First-principles data

- Ru2CuAl6 (Immm), on the lattice of Ag2CuAl6: DFT-r2SCAN mean density of states in a window of roughly ±0.2 eV centred on EF 0.478 states/eV per atom